{"compound": "cobalt cluster (6 atoms) on SiO2 (α-cristobalite, (101) surface, 4.9 Si-CH3 per nm²)", "method": "r2SCAN+rVV10", "remark": "this method missed its lab check; reactions weren't searched for, so a lower one may exist", "energy of the surface-bond-breaking configuration relative to the lowest-energy intact configuration [eV]": -0.81}
{"compound": "a 6-atom Ni cluster on TiN(111), with a full layer of NH in the places of the next N", "method": "r2SCAN+rVV10", "remark": "an idealized termination; this method missed its lab check; reactions weren't searched for, so a lower one may exist", "energy of the surface-bond-breaking configuration relative to the lowest-energy intact configuration [eV]": -1.46}
{"compound": "Ni_6 cluster on the clean distorted cubic TaN(100) surface", "method": "GGA-PBEsol", "remark": "a soft, vacancy-free slab, unlike the real crystal; the same calculation in r2SCAN+rVV10 missed its lab check; reactions weren't searched for, so a lower one may exist", "energy of the surface-bond-breaking configuration relative to the lowest-energy intact configuration [eV]": -0.51}
{"compound": "5-atom In cluster adsorbed on H-passivated Si(100)-2×1, one H bonded to every dimer atom", "method": "r2SCAN+rVV10", "remark": "this method missed its lab check; reactions weren't searched for, so a lower one may exist", "energy of the surface-bond-breaking configuration relative to the lowest-energy intact configuration [eV]": -0.34}
{"compound": "a 4-atom Ta cluster on Al(111)", "method": "r2SCAN+rVV10", "remark": "this method missed its lab check; reactions weren't searched for, so a lower one may exist", "energy of the surface-bond-breaking configuration relative to the lowest-energy intact configuration [eV]": -0.37}